DFT results

* BaLiAs [P6$_3$/mmc, no. 194]: LDA direction-averaged hole mass m$_h$ (harmonic mean) 0.178 m₀
* LiPbIrH6 [F-43m]: LDA (remark: doubtful) direction-averaged hole mass m$_h$ (harmonic mean) 1.635 m₀
* ZnSc$_2$GeO$_6$ [R$\bar{3}$, no. 148]: LDA (remark: doubtful) direction-averaged hole mass m$_h$ (harmonic mean) 3.562 m₀
* BaMgTeSe [Pm]: LDA direction-averaged hole mass m$_h$ (harmonic mean) 0.273 m₀, excess enthalpy over a mechanical mixture of R3m BaMgTe$_2$ and R3m BaMgSe$_2$ 28.69 meV atom⁻¹
* AuNaRb$_2$O [P4/mmm, no. 123]: r²SCAN (remark: doubtful) direction-averaged hole mass m$_h$ (harmonic mean) 1.533 m₀
* AlScO$_3$ [R32, no. 155]: mBJ (remark: doubtful) direction-averaged hole mass m$_h$ (harmonic mean) 1.937 m₀
* Be$_3$MgO$_4$ [P6$_3$mc, no. 186]: BLYP direction-averaged hole mass m$_h$ (harmonic mean) 1.569 m₀
* InGaP2O8 [C2]: r2SCAN+rVV10 (remark: doubtful) direction-averaged hole mass m$_h$ (harmonic mean) 3.400 m₀